DFT results

We ran harmonic transition-state theory on optB88-vdW//rev-vdW-DF2 on the dissociation of adsorbed CH3CNCH3 into adsorbed CH3CNCH2 and H on Ni/Si-terminated NiSi(010) (b < a < c setting) (remark: the same calculation in rev-vdW-DF2 missed its lab check on barriers) and found that its 200 °C forward rate constant, log10(k/s⁻¹) is 3.6, its 300 °C forward rate constant, log10(k/s⁻¹) is 5.0, its 400 °C forward rate constant, log10(k/s⁻¹) is 6.1 and its log10 of the site-normalized backward rate constant in s⁻¹ at unit coverages, 300 °C is 6.8.